Compound & Functional & Transition-state F–Si bond length for the bond being broken [angstrom] & Modulus of the imaginary harmonic frequency of the transition structure on a rigid slab [1/cm] & q_Bader(ads) at the TS [e] & Change in forward activation energy on including zero-point energy [eV] \\
\hline
SiCl₃F* → SiCl₃* + F* on the Si-terminated tetragonal MoSi₂(112) surface & rev-vdW-DF2 & 1.76 & 138 & -0.47 & -0.04 \\